According to TPSS, cubic Ba2BiTaO6 (Fm-3m) (remark: doubtful: it includes the strain energy of another functional's geometry) has an E_f of -2.6 eV atom⁻¹.
According to revTPSS, ordered Sn0.5Ge0.5 (P63/mmc) (remark: doubtful: it relaxed to a cell whose proportions differ from the given one's by over 8%) has an E_f of 0.1 eV atom⁻¹.
At the PET-OMat-S (machine-learned potential) level, MgHfOs2C4 (P4mm) shows an E_f of 0.3 eV atom⁻¹.
At the r2SCAN+rVV10 level, PtO8ICl (R3) shows an E_f of 0.1 eV atom⁻¹.
According to WC, Fe4CuNi2 (R-3m) (remark: doubtful: it includes the strain energy of another functional's geometry) has an E_f of 0.1 eV atom⁻¹.
According to PET-OMAD-S (machine-learned potential), TiTa5C6 (P-3m1) has an E_f of -0.8 eV atom⁻¹.
According to LDA, K4SbTaO6 (P3) (remark: doubtful: it includes the strain energy of another functional's geometry) has an E_f of -2.2 eV atom⁻¹.
According to PBEsol, TaHfCN (Pmm2) (remark: doubtful: it includes the strain energy of another functional's geometry) has an E_f of -1.0 eV atom⁻¹.
According to SevenNet-l3i5 (machine-learned potential), VNb2N3 (C2/m) has an E_f of -0.9 eV atom⁻¹.
At the MACE-MPA-0 (machine-learned potential) level, ScPb2TaO6 (Pmm2) (Pmm2 atomic arrangement with 67% mixed pairs) shows an E_f of -2.5 eV atom⁻¹.
According to PBEsol, HfZrNi6 (P-6m2) has an E_f of -0.5 eV atom⁻¹.
According to PBE+D3, Cu6SnSb (Pmm2) has an E_f of 0.0 eV atom⁻¹.